compound; system; method; remark; E_k of OH normal to the surface (t = 50.85 fs) [eV]; E_k of OH normal to the surface (t = 64.22 fs) [eV]
rearranged form of amorphous HfO2 with F, then modified (added HF: 0.8 per nm²); recoil ejection of OH from the surface, single trajectory, recoil energy 11.13 eV, whole OH group kicked along the outward surface normal, 2 O–Hf bonds to the surface, group's O atom 2.52 Å below the topmost atom, 1.19 nm² cell, 0 K; r²SCAN molecular dynamics; a learned potential made the glass; 1.45; 1.24